We ran PBE on In2GaAlO6 [P-6m2] (+0.75% uniaxial strain along [0001]) and found that its strain-induced change in total energy is 0.414 meV atom⁻¹ and its uniaxial stress (tension positive) is 1.494 GPa.
When Ni3PdGe4 [Pm] (+3% shear strain between [001] and [010]) is calculated with SevenNet-0 (machine-learned potential), the strain-induced change in total energy is 1.242 meV atom⁻¹ and the shear stress is 0.914 GPa.
When Sc3GaAl2N6 [Amm2] ((100) in-plane biaxial strain of -2.4%) is calculated with PET-OMat-S+D3(BJ) (machine-learned potential), the strain-induced change in total energy is 17.38 meV atom⁻¹ and the average in-plane stress (tensile positive) is -10.46 GPa.
We ran PBE on TaNb3C2N2 [Pmm2] (-2.25% biaxial strain in the (100) plane) and found that its strain-induced change in total energy is 23.21 meV atom⁻¹ and its average in-plane stress (tensile positive) is -15.27 GPa.